Computed values

* Sc3Hf7C9 (space group R-3m): r2SCAN meta-GGA mass per unit volume 9.85 g cm⁻³, energy above the lowest-energy combination of other phases 58 meV atom⁻¹, E_coh 7.49 eV atom⁻¹, DOS(E_F) 0.26 per eV per atom
* Lu6PtGe2Si8 (space group Pmm2): r2SCAN meta-GGA mass per unit volume 8.46 g cm⁻³, energy above the lowest-energy combination of other phases 32 meV atom⁻¹, E_coh 5.24 eV atom⁻¹, DOS(E_F) 0.36 per eV per atom
* Se8S (space group C2): r2SCAN+rVV10 mass per unit volume 4.59 g cm⁻³, energy above the lowest-energy combination of other phases 12 meV atom⁻¹, E_coh 2.72 eV atom⁻¹
* Cs3AsS4 (space group Pnma): r2SCAN+rVV10 mass per unit volume 3.68 g cm⁻³, energy above the lowest-energy combination of other phases -76 meV atom⁻¹, E_coh 3.32 eV atom⁻¹